DFT results

Compound, Case, Method, Remark, Result
"hydroxylated α-Al2O3(0001), with 15.3 bridging OH per nm²", "reaction O-Zr(NEtMe)3* + H2O → O-Zr(NEtMe)2(OH)* + HNEtMe (co-reactant's ligand exchange; following O-H* + Zr(NEtMe)4 → O-Zr(NEtMe)3* + HNEtMe; the grafted Zr is bonded to one O and two OH of the surface), 1.37 nm² cell", r²SCAN+rVV10, not checked against measurements, "energy change on reactant adsorption (adsorbed minus separated) -0.69 eV; reaction energy from separated reactants to separated products -0.66 eV; ΔE_rxn (separated reactants → separated products, best site found) -0.76 eV; E(adsorbed products before desorption) − E(separated reactants) -0.78 eV; desorption energy of the gas-phase product 0.13 eV"
bare TiO₂ anatase (001), "etch step NF3(g) → 2 F (each on 1 Ti) + NF (on 1 O), with the surface's Ti-O and Ti-O parted (NF3 breaking its N-F bond), 1.28 nm^2 surface supercell", rev-vdW-DF2//r²SCAN+rVV10, "not checked against measurements; the surface is metastable, as it has a lower form", energy of adsorption before the reaction step (negative if bound) -0.23 eV; reaction energy referenced to the separated reactants -4.66 eV